- cubic boron phosphide, As on the B site, zero net charge: r2SCAN (remark: rough, as its electronic state depends on the k-points) distance between As and its nearest P neighbour 2.27 Å, As–P stretching force constant for the nearest P atom 11.7 eV/Å², d(As–P) for the 2nd–4th nearest P atoms 2.29 Å, As–P stretching force constant for the 2nd to 4th nearest P atoms 8.8 eV/Å²